LDA gives hexagonal Ni-Cu compound NiCu (10-10) (space group #194) (8.6 Å film) an average DOS within approximately ±0.2 eV of the Fermi level of 1.102 states/eV per atom, a near-EF spin polarization of -38.57 % and a maximum atom-resolved spin moment of 0.386 μ_B. PBEsol gives γ-TaNO an electron effective mass of 1.17 m_0. r2SCAN+rVV10 gives Ga substituting for Si in LaMn2BSi2 (space group P4/mmm) (1 in 8) (remark: doubtful) a substitutional energy of 0.05 eV. PBEsol gives RbCuFCl2 (space group I4/mcm) (remark: without LO-TO splitting) a highest optical phonon frequency at Γ of 431 1/cm. LDA gives monoclinic K4AuBr2Cl (space group #10) a volume of 31.5 Å3/atom. r2SCAN predicts that monoclinic GdBiSO2 (space group #8) has a magnetic moment per atom of 1.40 μB/atom. HSE06 gives hexagonal niobium chromium silicide NbCrSi (10-10) (space group #189) (11.4 Å film) an average DOS within approximately ±0.2 eV of the Fermi level of 0.281 states/eV per atom, a near-EF spin polarization of -36.80 % and a maximum atom-resolved spin moment of 2.935 μ_B. r2SCAN+rVV10 predicts that a sheet of Ge3S2I2 (space group C2/m) (2 layers) has a mean nearest-neighbour (NN) spacing of 2.579 Å, a thickness d from the bottommost to the topmost atom of 13.38 Å and a mean interlayer distance of 7.840 Å. r2SCAN+rVV10 predicts that trigonal Sc-Ir-Co compound Sc3Ir2Co (space group #164) has an average DOS within approximately ±0.4 eV of the Fermi level of 0.335 states/eV per atom, a near-EF spin polarization of 7.37 % and a maximum atom-resolved spin moment of 1.361 μ_B. LDA gives Sb_S in a sheet of SnS2 (tin(IV) sulfide) (1 in 24) a net spin magnetic moment per cell of 1 μ_B and a maximum atom-resolved spin moment of 0.371 μ_B. HSE06 gives a (100) surface slab of La-Zn-Ga-Al compound LaZn2GaAl (about 10 Å thick ({100} on the underlying tetragonal axes), with In for the outermost Al) an E_vac − EF of 4.04 eV. PBEsol+D3(BJ)+U gives PbFCl-type gadolinium oxychloride (100) (9.7 Å film) (remark: doubtful: it includes the strain energy of another functional's geometry) a γ_surf of 1.20 J m-2. HSE06 predicts that a neutral Zr vacancy in HfZrAsP (space group P-3m1) (32-atom cell, from the pure elements) (remark: doubtful: it includes the strain energy of another functional's geometry) has an E_form of 4.21 eV. PBEsol gives tetragonal Mn-Ni-Ga compound MnNi2Ga3 (space group #123) an average DOS within approximately ±0.2 eV of the Fermi level of 0.420 states/eV per atom, a near-EF spin polarization of -1.73 %, a modulus of rigidity (Hill average) of 63.87 GPa, a VRH Young's modulus of 170.0 GPa, a C11 of 253.5 GPa and a C12 of 103.0 GPa. mBEEF predicts that Sn_Ge in Cu2Sb-type manganese aluminum germanide (25% Sn) has an average DOS within approximately ±0.4 eV of the Fermi level of 0.408 states/eV per atom, a near-EF spin polarization of 14.83 %, a net spin magnetic moment per cell of 8.877 μ_B and a maximum atom-resolved spin moment of 2.403 μ_B. r2SCAN+SOC predicts that As_P in tetragonal copper aluminum phosphide Cu5AlP (space group #123) (1 in 4) has an average DOS within approximately ±0.4 eV of the Fermi level of 0.295 states/eV per atom.